DFT results

[r2SCAN+U] Mn4Be3Si3O12S (No. 218): calculated E_g (direct) = 3.90 eV
[r2SCAN meta-GGA] Sn3Pd4YBa2 (No. 115): unscreened plasma energy of the conduction electrons = 3.15 eV, lowest principal unscreened plasma frequency = 1.69 eV, lowest-energy plasmon = 11.70 eV, quasi-static Q_LSPR (−ε_1/ε_2) at 633 nm = 0.32, fraction of incident sunlight absorbed by an opaque specimen = 45 %, T_vis of a 10 nm film = 41 %
[r2SCAN+rVV10] CaSbS2I (No. 12): ⟨V_Bader⟩(Ca) = 13.8 Å3, ⟨V_Bader⟩(Sb) = 23.0 Å3, ⟨V_Bader⟩(S) = 29.7 Å3, ⟨V_Bader⟩(I) = 45.4 Å3
[r2SCAN meta-GGA] Pu3SrRb4O12 (No. 229): volume per atom = 16.4 Å3/atom
[r2SCAN meta-GGA] PdHf2Sb3 (No. 115): bulk modulus B_0 = 110 GPa
[r2SCAN meta-GGA] WVNb (No. 67): intensity reflection coefficient at 450 nm = 55 %, intensity reflection coefficient at 550 nm = 59 %, intensity reflection coefficient at 633 nm = 62 %, intensity reflection coefficient at 650 nm = 62 %
[r2SCAN meta-GGA] Sb2O8STe (No. 2): 5p orbital population per Te atom (occupied states) = 1.8, occupied Te 5p band centre relative to the VBM = -4.70 eV, 3p orbital population per S atom (occupied states) = 1.2, occupied S 3p band centre relative to the VBM = -6.26 eV, 2p orbital population per O atom (occupied states) = 4.9, occupied O 2p band centre relative to the VBM = -3.20 eV
[r2SCAN+rVV10 shifted to the HSE06 gap] AgLi2RbBr4 (No. 121): long-wavelength index of refraction = 1.76, high-frequency dielectric constant = 3.09, refractive index at 589 nm = 1.79, birefringence in the long-wavelength limit = 0.019, birefringence Δn at 589 nm = 0.020, V-number = 32
[r2SCAN meta-GGA] SnAgYS3 (No. 11): band gap E_g neglecting spin-orbit coupling (r2SCAN) = 1.48 eV
[r2SCAN meta-GGA] Ga2WTi3 (No. 123): shear elastic modulus = 62.2 GPa, elastic modulus (E) = 163 GPa, ν = 0.31, theoretical density = 8.19 g cm⁻³, bulk modulus of elasticity = 147 GPa, Ranganathan–Ostoja-Starzewski anisotropy index = 1.0
[r2SCAN meta-GGA] BaAcNpO6 (P-31c): hole effective mass in the ab plane = 2.4 mₑ, hole effective mass along the c axis = 2.0 mₑ
[r2SCAN meta-GGA] Mo4W3Nb4 (No. 12): first-neighbor distance r(W–Mo) = 2.74 Å, first-neighbor distance r(Nb–Mo) = 2.76 Å, shortest W–W bond length = 2.78 Å